Computed values

halite-structure MgO with 1 Zr plus 2 Li on the Mg sublattice, 16 formula units per cell, most stable ordering identified (Cm), optimized at zero stress by r2SCAN+rVV10 (remark: not checked against measurements) → largest displacement of O from its ideal site 0.07 Å
pristine α-Al₂O₃(0001), Cl atom (in Cl5W; bonded to W; one of 3 alike) of reacted WCl6 (split into Cl5OW (with O from the slab, on Al) and Cl (on Al)), adsorbed at an areal density of 0.73/nm² by r2SCAN ΔSCF on r2SCAN+rVV10 geometries (remark: not checked against measurements; other products may be lower) → initial-state part of the Cl 2p3/2 shift (relative to Cl bonded to W in gaseous WCl6) -0.31 eV
Re_5 cluster adsorbed on Ir(111), unreacted adsorbed state by r2SCAN+rVV10 (remark: this method missed its lab check) → energy of the heaped or upright form less the flat-lying form 0.57 eV
crystalline BAs (F-43m) containing 3.12 Sn_B impurities per hundred B sites (1.1×10²¹ cm⁻³), neutral dopants in a periodic supercell, undoped r2SCAN lattice parameters, without SOC by HSE06 on r2SCAN geometries (remark: not checked against measurements) → number of free electrons per dopant 1, theoretical band gap of the undoped host 1.820 eV